[transition-state theory on r2SCAN+rVV10] amorphous SiO₂ with one OH group per six Si atoms (Si₃₆O₇₅H₆ model), reaction Si-OH + NH3 → Si-NH2 + H2O of one molecule with one Si-OH bond, at one 1.61 Å bond in a linkage with Si–O–H angle 131°, chosen for a low saddle-point energy, nearest neighbours 4 O for the attacked Si and 1 H plus 1 Si for the leaving O (remark: not checked against measurements; the glass is a bond-switching model; other bonds change too; the highest of 2 saddles; no tunnelling or back reaction): log10 of the prefactor in s⁻¹ (including the zero-point term, 900 °C) = 11.0
[transition-state theory on r2SCAN+rVV10] hydrogenated amorphous carbon (a-C:H) with 36% H (modelled as C96H54), reaction C=C + HF → C(F)-CH of one molecule with one C=C bond, at one 1.34 Å bond picked as typical, with the attacked C bonded to 3 C, and the double bond's other C to 1 H and 2 C at angles of 118° and 118° to the bond (remark: not checked against measurements; the glass is a bond-switching model; no tunnelling or back reaction): log10 of the prefactor in s⁻¹ (including the zero-point term, 25 °C) = 14.3, log10 of the rate constant in s⁻¹ (once the molecule is beside the bond, 400 °C) = 7.7, log10 of the rate per bond in s⁻¹ (in equilibrium with the gas at 1 bar, 400 °C) = -7.6, log10 of the prefactor in s⁻¹ (including the zero-point term, 400 °C) = 13.7, log10 of the rate constant in s⁻¹ (once the molecule is beside the bond, 900 °C) = 10.1, log10 of the rate per bond in s⁻¹ (in equilibrium with the gas at 1 bar, 900 °C) = -1.9
[transition-state theory on r2SCAN+rVV10] OSG network (SiCOH) of composition Si₃₂C₁₆O₄₈H₃₂ whose bridging units are 25% CH₂, reaction Si-O + H2O → Si-OH + H-O of one molecule with one Si-O bond, single 1.63 Å bond picked for low TS energy, attacked Si 4-fold coordinated by O, leaving O 2-fold coordinated by Si, bond angle at that O 134° (remark: not checked against measurements; the glass is a bond-switching model; no tunnelling or back reaction): log10 of the prefactor in s⁻¹ (including the zero-point term, 25 °C) = 12.5, log10 of the rate constant in s⁻¹ (once the molecule is beside the bond, 400 °C) = 1.3, log10 of the rate per bond in s⁻¹ (in equilibrium with the gas at 1 bar, 400 °C) = -1.1, log10 of the prefactor in s⁻¹ (including the zero-point term, 400 °C) = 11.5, log10 of the rate constant in s⁻¹ (once the molecule is beside the bond, 900 °C) = 5.3, log10 of the rate per bond in s⁻¹ (in equilibrium with the gas at 1 bar, 900 °C) = 1.6
[transition-state theory on r2SCAN+rVV10] Si₄₄O₆₆ model of amorphous SiOₓ with x = 1.5, reaction Si-Si + HF → Si-F + H-Si of one molecule with one Si-Si bond, scission of a representative 2.33 Å Si–Si bond, attacked end attached to 1 O and 3 Si, leaving end to 3 O and 1 Si at 105°, 110° and 115° relative to the scissile bond (remark: not checked against measurements; the glass is a bond-switching model; other bonds change too; no tunnelling or back reaction): log10 of the prefactor in s⁻¹ (including the zero-point term, 900 °C) = 13.7
[transition-state theory on r2SCAN+rVV10] a-SiC:H with 42 at.% H (modeled as Si₄₀C₄₄H₆₀), reaction Si-H + HF → Si-F + H2 of one molecule with one Si-H bond, one representative 1.49 Å bond, attacked Si coordinated by 2 H and 2 C, leaving H by 1 Si (remark: not checked against measurements; the glass is a bond-switching model; no tunnelling or back reaction): log10 of the prefactor in s⁻¹ (including the zero-point term, 25 °C) = 13.7, log10 of the rate constant in s⁻¹ (once the molecule is beside the bond, 400 °C) = 0.3, log10 of the rate per bond in s⁻¹ (in equilibrium with the gas at 1 bar, 400 °C) = -3.6, log10 of the prefactor in s⁻¹ (including the zero-point term, 400 °C) = 13.1, log10 of the rate constant in s⁻¹ (once the molecule is beside the bond, 900 °C) = 5.5, log10 of the rate per bond in s⁻¹ (in equilibrium with the gas at 1 bar, 900 °C) = 0.5
[transition-state theory on r2SCAN+rVV10] BPSG with an atomic ratio B:P:Si = 3:2:14 (modeled as Si₂₈B₆P₄O₇₅), reaction P=O + H2O → P(OH)-OH of one molecule with one P=O bond, at one 1.45 Å bond picked as typical, with the attacked P bonded to O at 1.45, O at 1.57, O at 1.57 and O at 1.58 Å, and the double bond's O to P at 1.45 Å, the 2nd of 2 such (remark: not checked against measurements; the glass is a bond-switching model; no tunnelling or back reaction): log10 of the prefactor in s⁻¹ (including the zero-point term, 900 °C) = 12.3
[transition-state theory on r2SCAN+rVV10] OSG network (SiCOH) of composition Si₃₀C₁₀O₅₅H₃₀ with a third as many CH3 groups as silicon atoms, reaction Si-CH3 + H2 → Si-H + CH4 of one molecule with one Si-CH3 bond, attack at the Si of one SiO3C1 unit, 1.84 Å bond picked for low saddle-point energy, leaving C attached to 3 H and 1 Si at 109°, 110° and 115° to this bond (remark: not checked against measurements; the glass is a bond-switching model; other bonds change too; no tunnelling or back reaction): log10 of the prefactor in s⁻¹ (including the zero-point term, 900 °C) = 9.1
[transition-state theory on r2SCAN+rVV10] fluorosilicate glass (SiOF) with 7% F (modelled as Si36F8O68), reaction Si-O + HCl → Si-Cl + H-O of one molecule with one Si-O bond, at one 1.59 Å bond picked as typical, with the attacked Si bonded to 1 F and 3 O, and the leaving O to 2 Si at an angle of 153° to the bond (remark: not checked against measurements; the glass is a bond-switching model; rough, as the saddle's unstable mode wasn't resolved; the attacked bond doesn't fully break; no tunnelling or back reaction): log10 of the prefactor in s⁻¹ (including the zero-point term, 900 °C) = 11.5